{"formula": "BiSbS3", "case": "sheet, on the lattice of BiSbSe3", "xc": "MACE-MPA-0+D3(BJ) (machine-learned potential)", "lowest Γ-point phonon frequency excluding acoustic modes (imaginary reported as negative) [cm⁻¹]": 43.53}
{"formula": "NbMoRu2", "sg": "P4/mmm, tetragonal", "case": "-0.75% biaxial strain in the (100) plane", "xc": "DFT-PBEsol", "lowest Γ-point phonon frequency excluding acoustic modes (imaginary reported as negative) [cm⁻¹]": 115.6}
{"formula": "Pb2ZrTiO6", "sg": "Pmm2, orthorhombic", "xc": "DFT-PBE", "lowest Γ-point phonon frequency excluding acoustic modes (imaginary reported as negative) [cm⁻¹]": 45.87}
{"formula": "ZnNiTi2O6", "sg": "R3, rhombohedral", "xc": "PET-OMat-S (machine-learned potential)", "lowest Γ-point phonon frequency excluding acoustic modes (imaginary reported as negative) [cm⁻¹]": 132.5}
{"formula": "B2 AlNi", "case": "+1.5% biaxial strain in the (111) plane", "xc": "EAM (force field)", "lowest Γ-point phonon frequency excluding acoustic modes (imaginary reported as negative) [cm⁻¹]": 303.3}
{"formula": "ZrN", "sg": "P63/mmc", "case": "-1% biaxial strain in the (11-20) plane", "xc": "DFT-PBEsol", "lowest Γ-point phonon frequency excluding acoustic modes (imaginary reported as negative) [cm⁻¹]": 186.2}
{"formula": "In2WO6", "sg": "P42/mnm", "case": "+2% biaxial strain in the (001) plane, other dimensions held", "xc": "PET-MAD-S 1.6 (machine-learned potential)", "lowest Γ-point phonon frequency excluding acoustic modes (imaginary reported as negative) [cm⁻¹]": 62.10}
{"formula": "AlBN2", "sg": "Pmc21, orthorhombic", "case": "+3% uniaxial strain along [100]", "xc": "DFT-PBEsol", "lowest Γ-point phonon frequency excluding acoustic modes (imaginary reported as negative) [cm⁻¹]": 246.5, "relative permittivity ε_r (electronic contribution, averaged over directions)": 4.847, "isotropically averaged refractive index n(λ → ∞)": 2.202}